Simulation summary

Crystal & Case & Theory & Shortest bond length Al-C [Å] & Longest bond length Al-C [Å] & Shortest bond length Al-Ni (to the surface) [Å] & Longest bond length Al-Ni (to the surface) [Å] & Bond length Al-Al (to the surface) [Å] & Height above the adsorbate-free surface's top heavy atom [Å] \\
\hline
bare NiAl(110) & Al atom (bonded to 3 C, and to 2 Ni and Al of the surface) of intact adsorbed AlMe3, coverage 1.08 per nm² & r2SCAN+rVV10 & 1.98 & 2.19 & 2.61 & 2.82 & 2.70 & 2.2 \\